DFT results

Task: estimate the optB86b-vdW result for AsSb₂Se₄ in R3̄m, no. 166.
Answer: DOS near EF (about ±0.2 eV) 0.412 states/eV per atom

Q: What does PBEsol give for NiFe₇ in Pmmm, no. 47?
A: The DOS near EF (about ±0.2 eV) is 1.180 states/eV per atom, the spin polarization P close to the Fermi level is -11.56 % and the maximum local spin moment is 2.539 Bohr magnetons.